[r²SCAN] V₂ReC in P6₃/mmc, no. 194, neutral carbon vacancy (Vac_C): ΔM_tot per vacancy = 0.00 μB
[r²SCAN] YCu3V4O12 in Im-3, neutral O vacancy: ΔM_tot per vacancy = 2 μB
[r2SCAN+rVV10] Mg2ZnTe3 in Cc, neutral Mg vacancy: ΔM_tot per vacancy = 0.00 μB
[r2SCAN+U] Cs₂NpO₄ in I4/mmm, no. 139, neutral oxygen vacancy (V_O): ΔM_tot per vacancy = 0.00 μB
[r²SCAN] Mn₃Nb₆O₁₁ in P3̄m1, no. 164, neutral niobium vacancy (V_Nb): ΔM_tot per vacancy = -1 μB
[r²SCAN] zircon-type ScVO₄ in I4₁/amd, no. 141, neutral vanadium vacancy (Vac_V): ΔM_tot per vacancy = 1 μB
[r²SCAN] Ba3Fe3N5 in P-1, neutral N vacancy: ΔM_tot per vacancy = 0.64 μB
[r²SCAN] Ti4ON3 in Pm-3m, neutral N vacancy: ΔM_tot per vacancy = 0.00 μB
[r²SCAN] ScGa7N8 in Cm, neutral N vacancy: ΔM_tot per vacancy = 1 μB
[r²SCAN] Ba₃Ru₂O₉ in R3̄m, no. 166, neutral oxygen vacancy (V_O): ΔM_tot per vacancy = 0.23 μB
[r²SCAN] Zr8O2N3 in C2/m, neutral N vacancy: ΔM_tot per vacancy = 0.00 μB
[r²SCAN] Zn₃SeS₂ in Cc, no. 9, neutral zinc vacancy (V_Zn): ΔM_tot per vacancy = 0.00 μB